First-principles data

Within hybrid DFT (HSE06), hexagonal RbYbCl3 (P63/mmc) is found to have a computed least direct gap of 2.61 eV, a computed band gap with spin-orbit coupling of 1.98 eV and a computed least direct gap with spin-orbit coupling of 1.98 eV. Within DFT (r2SCAN), Zr2MnRh (P4/mmm) is found to have a quadrupole coupling size (Mn) of 1.69 MHz, a highest NQR line (Mn) of 0.506 MHz, a field gradient Vzz (Rh) of 3.48 ×10²¹ V/m² and a field gradient's asymmetry (Rh) of 0.00. Within DFT (r2SCAN), trigonal LiNpCu2P2 (P-3m1) is found to have a reflectance (450 nm) of 42 %, a reflectance (550 nm) of 43 %, a reflectance (633 nm) of 43 % and a reflectance (650 nm) of 43 %. trigonal LaCoTeO6 (P312) was studied in r²SCAN+SOC, where its r2SCAN gap with the coupling equals 2.26 eV.